{"formula": "tetragonal Rh3V2Mg", "sg": "P4/mmm", "xc": "DFT (r2SCAN)", "paramagnetic Curie–Weiss temperature [K]": 177}
{"formula": "tetragonal IrCoCr2", "sg": "P4/mmm", "xc": "DFT (r2SCAN)", "quadrupole asymmetry parameter for cobalt": 0.18}
{"formula": "RbZnNiCl6", "sg": "C2", "xc": "r²SCAN+U+rVV10 shifted to the HSE06 gap", "direct absorption coefficient at 589 nm [per μm]": 14}
{"formula": "Sr2NbN3", "sg": "C2/c", "case": "Nb vacancy", "xc": "r²SCAN with HSE06 band edges", "remark": "further charges may be stable", "E(3−/−) - E_VBM [eV]": 2.75, "E_CBM - E(3−/−) [eV]": 0.61, "E(5−/3−) - E_VBM [eV]": 3.01, "E_CBM - E(5−/3−) [eV]": 0.35}
{"formula": "tetragonal IrTiSr", "sg": "P4/nmm", "xc": "DFT (r2SCAN)", "Vzz(Ir) [×10²¹ V/m²]": -12.5, "quadrupole asymmetry parameter for iridium": 0.00, "magnitude of CQ(Ir) [MHz]": 247, "highest nuclear quadrupole resonance frequency of iridium [MHz]": 124}
{"formula": "tetragonal NbGaSr2O6", "sg": "I4/m", "case": "Fe(Nb) center", "xc": "r²SCAN with HSE06 band edges", "remark": "further charges may be stable", "E(+/2+) - E_VBM [eV]": 0.02, "E_CBM - E(+/2+) [eV]": 4.93, "E(−/0) - E_VBM [eV]": 2.13, "E_CBM - E(−/0) [eV]": 2.83}
{"formula": "film of Ge2Sb2Te5(0001) on GeSb2Te4(0001)", "xc": "r²SCAN+rVV10 with HSE06 band edges", "remark": "this method missed its lab check", "valence band offset Ev(Ge2Sb2Te5) − Ev(GeSb2Te4) [eV]": -0.09, "conduction band offset Ec(Ge2Sb2Te5) − Ec(GeSb2Te4) [eV]": 0.09}
{"formula": "hexagonal In3Ti4", "sg": "P6/mmm", "xc": "r²SCAN with spin–orbit coupling", "magnetic anisotropy energy density [MJ/m³]": 0.022, "MAE [meV per magnetic atom]": 0.0094}
{"formula": "tetragonal PtRhCo", "sg": "I4mm", "xc": "DFT (r2SCAN)", "Vzz(Pt) [×10²¹ V/m²]": 5.89, "quadrupole asymmetry parameter for platinum": 0.00}
{"formula": "rhombohedral RhRb2Te3O12", "sg": "R-3m", "xc": "r²SCAN shifted to the HSE06 gap", "direct absorption coefficient at 589 nm [per μm]": 7.5}
{"formula": "Ho(CH3ON)2(HCO2)3", "sg": "C2", "xc": "DFT (r2SCAN)", "root-mean-square displacement of oxygen atoms along a at 298 K [Å]": 0.134, "root mean square displacement (RMSD) of O along the crystallographic b axis at 298 K [Å]": 0.152, "root-mean-square displacement of oxygen along the c axis at 298 K [Å]": 0.137}
{"formula": "hexagonal AuAgY2S4", "sg": "P-6m2", "xc": "r²SCAN+rVV10", "Vzz(Au) [×10²¹ V/m²]": -48.3, "quadrupole asymmetry parameter for gold": 0.00}
{"formula": "orthorhombic Co2MgNaF8", "sg": "Cmmm", "xc": "r²SCAN+U shifted to the HSE06 gap", "theoretical maximum power conversion efficiency of a 0.5 μm thick solar cell from direct absorption [%]": 2.3}
{"formula": "hexagonal SnZnLa", "sg": "P6_3/mmc", "case": "hole transport", "xc": "HSE06 with spin–orbit coupling", "highest power factor normalised by the relaxation time at 900 K [×10¹⁰ W/(m K² s)]": 0.11}
{"formula": "ZnZrNb2O8", "sg": "P2", "xc": "DFT (r2SCAN)", "root-mean-square displacement of zinc atoms along a at 298 K [Å]": 0.084, "root mean square displacement (RMSD) of Zn along the crystallographic b axis at 298 K [Å]": 0.103, "root-mean-square displacement of zinc along the c axis at 298 K [Å]": 0.078, "root-mean-square displacement of zirconium atoms along a at 298 K [Å]": 0.065, "root mean square displacement (RMSD) of Zr along the crystallographic b axis at 298 K [Å]": 0.076, "root-mean-square displacement of zirconium along the c axis at 298 K [Å]": 0.074}
{"formula": "orthorhombic Pb3Li14Rb2O14", "sg": "Immm", "case": "Cr(Li) center, crystallographic site 8l, atomic coordinates 0, 0.35, 0.27", "xc": "r²SCAN with HSE06 band edges", "remark": "further charges may be stable", "E(3+/4+) - E_VBM [eV]": 0.43}
{"formula": "La2RuOsP2O2", "sg": "P-4m2", "xc": "DFT (r2SCAN)", "Vzz(Os) [×10²¹ V/m²]": 22.6, "quadrupole asymmetry parameter for osmium": 0.00, "magnitude of CQ(Os) [MHz]": 469, "highest nuclear quadrupole resonance frequency of osmium [MHz]": 234}
{"formula": "Hg0.5Zn0.5S0.25Se0.75/Zn0.75Cd0.25S0.625Te0.375, pseudomorphic on ZnSe(001)", "xc": "HSE06 with spin–orbit coupling", "remark": "the hole barrier from the first layer into the second missed its lab check", "conduction band offset Ec(Zn0.75Cd0.25S0.625Te0.375) − Ec(Hg0.5Zn0.5S0.25Se0.75) [eV]": 1.075}
{"formula": "monoclinic CaP7", "sg": "P2_1/c", "xc": "r²SCAN with spin–orbit coupling", "remark": "The undoped crystal's own electrons and holes change the coefficient by 10 μV/K or more up to 10¹⁸ per cm³ at 900 K, and the second set's often at heavier doping and lower temperature too. Those values hang on the gap, and on giving electrons and holes the same relaxation time. r2SCAN usually makes a gap too narrow. HSE06 gives these bands a gap of 1.62 eV", "undoped thermopower at 600 K with ∇T along the direction of best electrical conduction [uV/K]": -148}
{"formula": "Sr2BiScO6", "sg": "P21/c", "case": "Bi vacancy, in the growth that favours it most", "xc": "r²SCAN with HSE06 band edges", "formation energy at the VBM for charge state +3 [eV]": 1.47, "formation energy at the VBM for charge state +2 [eV]": 3.00, "formation energy at the VBM for charge state 0 [eV]": 6.79, "formation energy at the VBM for charge state -1 [eV]": 8.54}
{"formula": "triclinic AgTeO4", "sg": "P-1", "xc": "r²SCAN shifted to the HSE06 gap", "direct absorption coefficient at 589 nm [per μm]": 48, "theoretical maximum power conversion efficiency of a 0.5 μm thick solar cell from direct absorption [%]": 19.9}
{"formula": "Fd-3m C(110) on Fddd Sc2S3(001)", "xc": "r²SCAN+rVV10", "interfacial work of separation [J m⁻²]": 0.94, "interface dipole (ID) [eV]": 0.81}
{"formula": "orthorhombic IrRuCo", "sg": "Cmcm", "case": "193Ir Mössbauer parameters", "xc": "DFT (r2SCAN)", "quadrupole splitting (QS) at the Ir site [mm/s]": 0.40, "Vzz(Ir) [×10²¹ V/m²]": 2.58, "quadrupole asymmetry parameter for iridium": 0.26}
{"formula": "Sr6Au2N", "sg": "P21/c", "case": "197Au Mössbauer spectrum", "xc": "DFT (r2SCAN)", "quadrupole splitting (QS) at the Au site [mm/s]": 1.35, "Vzz(Au) [×10²¹ V/m²]": 12.5, "quadrupole asymmetry parameter for gold": 0.32}
{"formula": "monoclinic CdAg2GeTe3Se", "sg": "Cm", "xc": "r²SCAN+rVV10", "root-mean-square displacement of germanium atoms along a at 298 K [Å]": 0.119, "root mean square displacement (RMSD) of Ge along the crystallographic b axis at 298 K [Å]": 0.119, "root-mean-square displacement of germanium along the c axis at 298 K [Å]": 0.118, "root-mean-square displacement of tellurium atoms along a at 298 K [Å]": 0.159, "root mean square displacement (RMSD) of Te along the crystallographic b axis at 298 K [Å]": 0.147, "root-mean-square displacement of tellurium along the c axis at 298 K [Å]": 0.149}
{"formula": "hexagonal CoMg14Sb", "sg": "P-6m2", "xc": "DFT (r2SCAN)", "mean atoms-in-molecules (AIM) charge on Co [e]": -3.92, "mean atoms-in-molecules (AIM) charge on Sb [e]": -2.65}
{"formula": "tetragonal Al2GaAuYb", "sg": "I4mm", "xc": "DFT (r2SCAN)", "Vzz(Au) [×10²¹ V/m²]": -11.8, "quadrupole asymmetry parameter for gold": 0.00, "magnitude of CQ(Au) [MHz]": 156, "highest nuclear quadrupole resonance frequency of gold [MHz]": 78.0}
{"formula": "orthorhombic PtPd2MgO6", "sg": "Cmmm", "case": "CB electrons", "xc": "HSE06 with spin–orbit coupling", "Seebeck coefficient S at T = 600 K and doping concentration 1e+18 cm⁻³ [uV/K]": 163, "Seebeck coefficient S at T = 600 K and doping concentration 1e+19 cm⁻³ [uV/K]": -176, "Seebeck coefficient S at T = 600 K and doping concentration 1e+20 cm⁻³ [uV/K]": -298, "Seebeck coefficient S at T = 600 K and doping concentration 1e+21 cm⁻³ [uV/K]": -176}
{"formula": "tetragonal Pd6RhNi", "sg": "P4/mmm", "xc": "DFT (r2SCAN)", "N(EF) [per eV per atom]": 0.97, "bare linear specific-heat coefficient γb [mJ/(mol K²)]": 18.32}
{"formula": "rhombohedral Ir4RhLa8", "sg": "R-3m", "xc": "DFT (r2SCAN)", "Vzz(Rh) [×10²¹ V/m²]": -0.70}
{"formula": "Hf4Pd3Pt", "sg": "Pm", "xc": "DFT (r2SCAN)", "Vzz(Pt) [×10²¹ V/m²]": 28.2, "quadrupole asymmetry parameter for platinum": 0.00}
{"formula": "orthorhombic TiLa2O5", "sg": "Pnma", "case": "Nb(Ti) center", "xc": "r²SCAN with HSE06 band edges", "unpaired-electron count n_unp at a net charge of -1": 2}